{"compound": "AlIn3Se4", "space_group": "Cm", "method": "rev-vdW-DF2", "bulk modulus B [GPa]": 26}